First-principles data

| formula | symmetry | method | cell volume per atom [Å³ per atom] |
|---|---|---|---|
| SnMg₆Ba₂Si₂ | Cm, no. 8 | SevenNet-l3i5 (machine-learned potential) | 27.8 |
| ZnCdSe₂ | P3m1, no. 156 | GGA-PBEsol | 25.3 |
| PdAs2F12 | P-1 | r2SCAN+rVV10 | 12.5 |
| FeIrNiGa | F-43m | SevenNet-0 (machine-learned potential) | 13.0 |